Computed values

* IGZO (InGaZnO4) in P2/m, vacancy on the Zn sublattice neighboring a H interstitial defect, Ga and Zn ordered in rows, charge 0, spin 1/2, about C1 symmetry, nucleus: H with 1 O at 0.98 Å, part of the defect, 2.29 Å from the atom with the most spin: PBEsol on HSE06 geometries (remark: this charge is never the stable one) isotropic hyperfine constant a of the ¹H nucleus -0.08 MHz, ¹H anisotropic hyperfine constant b (A∥ = a + 2b) 3.31 MHz, N↑ − N↓ in the atom's Voronoi cell -0.002 electrons
* germanium (Ge) in Fd-3m, Ge-site Sb impurity at the 90-degree Shockley partial dislocation, Burgers vector 1/6⟨112⟩, line along ⟨110⟩, glide plane (111), core structure: glide set, with the double-period reconstruction, one defect per 16.1 Å of line: HSE06 on r2SCAN geometries (remark: the same calculation in r2SCAN missed its lab check in Si; an electronic state is unsure) binding energy to the dislocation in charge state +1 (positive = attractive) 0.21 eV
* Ge–Si hydrolysis (cluster: GeH(SiH3)F-SiH3, model for: SiGe, reagent and solvent: water), 3 further explicit waters, in pure water, an alternative to the lowest path found, direct path with no adduct: r2SCAN-D4/SMD//B3LYP-D4 (remark: this method missed its lab check; ωB97M-V's barriers for Ge and SiGe are far above those from measured etch rates) Gibbs free energy barrier at 25 °C (largest rise from the reactants or any preceding minimum) 156.8 kJ/mol
* gas-phase reaction SiCl(CH3)3 → Si(CH2)(CH3)2 + HCl: rev-vdW-DF2//PBE0-D3(BJ) (remark: the same calculation in ωB97M-V missed its lab check on main-group barriers; the saddle lies below the separated products) Eyring activation enthalpy at 298 K (single step) 273.7 kJ/mol
* the gas-phase dissociative electron attachment e⁻ + PbMe → Pb⁻ + CH3: B2GP-PLYP-D3(BJ)//ωB97X-D3(BJ) (remark: not checked against measurements) thermochemical onset at 0 K 1.14 eV
* Fe_6 on single-layer MoS2, lowest form found, unreacted with the surface: PBEsol (remark: the same calculation in r2SCAN+rVV10 missed its lab check) energy gain per atom on clustering of isolated adatoms (positive if clustering is favorable) 0.90 eV, ΔE per atom relative to bulk metal 1.89 eV, Eb/n relative to isolated gas-phase atoms (positive = bound) 3.77 eV
* reaction Al(Me-amd)(CH3)* → Al(Me-amd)* + CH3* on Ru(10-11), Me-amd: N,N'-dimethylacetamidinate: harmonic transition-state theory on r2SCAN+rVV10//rev-vdW-DF2 (remark: the same calculation in rev-vdW-DF2 missed its lab check on barriers) log10(kf/s⁻¹) at 200 °C 6.2, log10(kf/s⁻¹) at 300 °C 7.1, log10(kf/s⁻¹) at 400 °C 7.7, log10 of the reverse rate coefficient in s⁻¹ per surface site at 300 °C, for unit coverages of the reacting species 4.0
* (321) twin boundary in rutile TiO2: r2SCAN (remark: may depend on the cell's size; a lower structure may exist; the boundary is a wide layer) radius of the largest empty sphere, measured to the nearest atom center 2.18 Å
* Ni(111) slab with adsorbed atomic Cl: r2SCAN+rVV10//rev-vdW-DF2 (remark: the same calculation in rev-vdW-DF2 missed its lab check) ΔE_ads (negative for stable adsorption) -3.95 eV, formation energy referenced to gas-phase HCl and H2 -1.68 eV
* silicon (Si), substitutional Mg, in its lowest form at each charge: DD-r2SCAN relaxation volume in charge state 0 11.6 Å^3, dE_f/dε for biaxial strain in the (001) plane, tension positive, q = 0 -91 meV/%, strain derivative of the defect formation energy for uniaxial stress along [110] (tensile strain positive), charge state 0, minimum over defect orientations -54 meV/%, highest slope of formation energy vs. tensile strain among defect orientations, uniaxial stress along [110], charge 0 -31 meV/%
* HfO2 (amorphous, bare surface), reaction MoCl5 → MoCl4* + Cl*, 1.19 nm² cell: r2SCAN+rVV10 (remark: not checked against measurements; one patch of a glass that a learned potential made) energy of the adsorbed products relative to the separated reactants, with surface annealing -3.83 eV
* C2H5 adsorbed on Co(0001), 0.85 nm² cell: rev-vdW-DF2 (remark: not checked against measurements) average formation energy per adsorbate with respect to CH4 and H2 gases, 9.4 adsorbates/nm² 1.80 eV
* a 5-atom Ag cluster on Cu(111), lowest flat-lying form: r2SCAN+rVV10 minimum Ag–Ag distance within the cluster 2.78 Å, shortest distance to a surface Cu atom 2.51 Å, Bader net charge on the supported cluster (positive = electron-deficient) -0.11 e, total Hirshfeld spin moment of the cluster 0.0 Bohr magnetons, cluster/support interaction energy with the isolated cluster kept at its adsorbed geometry (positive for attraction) 7.79 eV
* In-Zn-O in the amorphous phase (In:Zn at. ratio 2:1), In atom (neighbours O at 2.07, 2.15, 2.20, 2.20, 2.24 and 2.29 Å; nearest metal In at 3.00 Å; 3.66 Å from the defect) at an O vacancy (charge +1; the missing O was bonded to 2 In and 2 Zn; nearest metals In at 1.8 Å, Zn at 2.3 Å, Zn at 2.6 Å, In at 2.6 Å and Zn at 3.3 Å): r2SCAN (remark: not checked against measurements; a learned potential made the glass; it may ionize in a larger cell; this method's Ga and In couplings were 30 to 70% too small in two measured radicals; the isotropic part lacks core polarization; this form is never the stable one in HSE06) isotropic hyperfine interaction with the indium-115 nucleus 117 MHz, smallest-magnitude eigenvalue of the In-115 hyperfine matrix 113 MHz, ¹¹⁵In hyperfine coupling tensor principal component (intermediate in magnitude) 113 MHz, principal ¹¹⁵In hyperfine coupling constant of greatest magnitude 125 MHz
* amorphous Al2O3 with 7.2 OH/nm², Mo(C6H6)2 adsorbed, 1.11 nm² cell: transition-state theory on rev-vdW-DF2//r2SCAN+rVV10 (remark: not checked against measurements; a structure isn't fully relaxed; one patch of a glass that a learned potential made; the slab has a lower form) Arrhenius activation energy Ea,des for desorption of the intact molecule, T = 250 °C 0.68 eV, log10(k_des/s⁻¹) for molecular desorption at 150 °C 8.4, log10(k_des/s⁻¹) for molecular desorption at 250 °C 9.9, log10(k_des/s⁻¹) for molecular desorption at 350 °C 11.0, log10(k_des/s⁻¹) for molecular desorption at 450 °C 11.7
* MnP-type platinum silicide, r2SCAN structure, axes b < a < c: PBEsol + Boltzmann transport with a constant mean free path (remark: the same calculation in r2SCAN missed its lab check; the lattice has imaginary phonons at 295 K in one or more functionals; the mean Hall coefficient's sign depends on the scattering that is assumed) ordinary Hall effect (OHE) coefficient in a weak a-axis magnetic field at 295 K (negative for electrons) 1.22 ×10⁻¹⁰ m³/C, ordinary Hall coefficient R0 at 295 K in a weak field parallel to b (negative for electron-like carriers) -3.96 ×10⁻¹⁰ m³/C, low-field ordinary RH (295 K, H ∥ c) 0.510 ×10⁻¹⁰ m³/C, orientation-averaged normal Hall coefficient at 295 K (low field, negative for n-type conduction) -0.746 ×10⁻¹⁰ m³/C
* gallium nitride (GaN), vacancy on the Ga sublattice neighboring a H interstitial defect, net spin 1 μB at charge +1 and 2 μB at charge 0: DD-r2SCAN (remark: the spin is unsure; may be a broken-symmetry spin state; other motions may carry the capture; such barriers missed their lab check, and real ones can be far lower) activation barrier for capture of an electron at charge +1, Marcus model 1.85 eV
* elementary step CCN* → CN* + C* on RhAl(110) with mixed Al/Rh termination: RPBE//rev-vdW-DF2 (remark: the surface itself rearranges; a lower path, on which other bonds change too, may exist) transition-state energy relative to the adsorbed reactant 1.86 eV
* monoclinic (P21/c) Hf0.75Zr0.25O2 with Ga on 6.25% of the cation sites and compensating vacancies on 1.56% of the O sites, stress-free, one quasi-random Hf23Zr7Ga2O63 cell: PBEsol (remark: not checked against measurements) mean electronic dielectric constant 4.97
* polar orthorhombic (Pca21) ZrO2 with Ga on 12.5% of the cation sites and compensating vacancies on 3.12% of the O sites, (001) film at 0% biaxial strain, one quasi-random Zr28Ga4O62 cell, single domain, axis 1 the long one and 3 along the polarization as counted from fluorite: PBEsol (remark: not checked against measurements; the polar phase is strongly distorted) C11 273 GPa, C22 349 GPa, C33 357 GPa, C23 125 GPa, C13 98 GPa, C12 123 GPa
* 4H-SiC in P63mc, Mg on Si's site next to a vacancy of C, 4H polytype, charge +1, spin 1/2, on the hexagonal site of Si and the quasi-cubic site of C, about C1 symmetry, nucleus: C with 3 Si at 1.85 to 1.86 Å and 1 Mg at 2.21 Å, with the most spin: r2SCAN on HSE06 geometries (remark: in a test radical the isotropic part was over 25% off the all-electron value) ¹³C Fermi contact term a 78.0 MHz, dipolar part of the ¹³C hyperfine interaction, (A∥ − A_iso)/2 47.9 MHz
* Mo(111) with adsorbed CCCHO: rev-vdW-DF2 net QTAIM charge on the adsorbate -2.28 e, adsorption-induced work function shift Δφ for a surface area of 1.2 nm² per adsorbate -0.01 eV, highest-frequency harmonic mode of the adsorbate 2972 cm-1
* α-silicon nitride, substitutional Cr on the Si site, on the 6c site with 4 N neighbours at a mean 1.74 Å: r2SCAN Q_Bader(Cr), q = +2 1.93 e, Q_Bader(Cr), q = +1 1.89 e, Q_Bader(Cr), q = 0 1.80 e, Q_Bader(Cr), q = -1 1.65 e, Q_Bader(Cr), q = -2 1.36 e
* In-Ga-O in the amorphous phase (In:Ga at. ratio 1:1), O atom (bonded to 3 In and 1 Ga; 3.72 Å from the defect) at interstitial H (charge +1; as a hydroxyl; nearest metals Ga at 2.4 Å, Ga at 2.5 Å, In at 2.5 Å, In at 2.6 Å and Ga at 3.1 Å): HSE06 on r2SCAN geometries (remark: such values missed their lab check; a learned potential made the glass) oxygen-17 quadrupolar coupling C_Q -1.70 MHz